Computed values

Calculations on the hydrogen interstitial (H_i) in the vicinity of the Si(001)–SiO₂ interface (structural model 2) (1.1 Å from interface 1 into the Si, q = +1: bonded to 2 Si, q = -1: bonded to 1 Si) with HSE (remark: one site in one model; includes a wider rearrangement of the stack; its depth differs with its charge; this method missed its lab check) yield a thermodynamic charge-state transition energy (+1/-1) from the top of the silicon valence band of 0.77 eV, a trap depth below the Si conduction band, +1/-1 transition of 0.35 eV, a +1/-1 trap level above the valence band edge of amorphous SiO₂ of 4.54 eV and a trap depth below the conduction band of amorphous SiO₂, +1/-1 transition of 2.93 eV.

With TASK, we obtain for an O vacancy near the interface of Si4O5N2 on Si(001) (0.6 Å into the amorphous Si4O5N2 from interface 1) (remark: one site in one model; one charge is only metastable; the same calculation in HSE06 missed its lab check) a thermodynamic charge-state transition energy (+2/+1) from the top of the silicon valence band of -0.42 eV, a thermodynamic charge-state transition energy (+2/0) from the top of the silicon valence band of -0.67 eV, a thermodynamic charge-state transition energy (+1/0) from the top of the silicon valence band of -0.92 eV, a thermodynamic charge-state transition energy (0/-1) from the top of the silicon valence band of 1.35 eV and a thermodynamic charge-state transition energy (-1/-2) from the top of the silicon valence band of 1.97 eV.

With r²SCAN, we obtain for interstitial O near the interfaces of the HfO₂/SiO₂ stack on Si(110) (SiO₂ on the top face of Si(110), in the amorphous SiO₂ 1.1 Å from interface 1, 2-fold Si-coordinated at charge 0, 2-fold at charge -2) (remark: one site in one model; a metastable level in HSE06; its rebonding leaves an atom further out short of a bond; the same calculation in HSE06 missed its lab check) a thermodynamic charge-state transition energy (-1/-2) from the top of the silicon valence band of 0.28 eV.

With r²SCAN, we obtain for interstitial O near the interfaces of the Hf₀.₅Zr₀.₅O₂/SiO₂ stack on Si(001) (0.1 Å into the amorphous Hf0.5Zr0.5O2 from interface 2, the first interface of SiO2 with Hf0.5Zr0.5O2, bonded to 1 Si + 2 Zr at charge 0, bonded to 1 Si + 2 Zr at charge -2) (remark: one site in one model; one charge is only metastable; the defect moves or rebonds away from this site; its depth differs with its charge; the same calculation in HSE06 missed its lab check) a thermodynamic charge-state transition energy (0/-2) from the top of the silicon valence band of -1.89 eV.

With r²SCAN, we obtain for a near-interface Si vacancy in Si₃N₄/Si(001) (site with 4 bonded Si neighbours, 9.3 Å into Si from interface 1) (remark: one site in one model; one charge is only metastable; the same calculation in HSE06 missed its lab check) a thermodynamic charge-state transition energy (+2/+1) from the top of the silicon valence band of -0.24 eV.

Calculations on a near-interface Si vacancy in Si₂N₂O/Si(001) (site with 4 bonded Si neighbours, 5.2 Å into Si from interface 1) with TASK (remark: one site in one model; one charge is only metastable; a nearby site is lower; a lower state of another sort isn't counted; the same calculation in HSE06 missed its lab check) yield a thermodynamic charge-state transition energy (+2/+1) from the top of the silicon valence band of -0.48 eV and a thermodynamic charge-state transition energy (+1/0) from the top of the silicon valence band of -0.51 eV.